Calculated properties

CsRbScInF₆ [F-43m] by DFT (r2SCAN) (remark: doubtful: it includes the strain energy of another functional's geometry) → ΔE_mix vs. Fm-3m Cs₂ScInF₆ and Fm-3m Rb₂ScInF₆ 1.318 meV atom⁻¹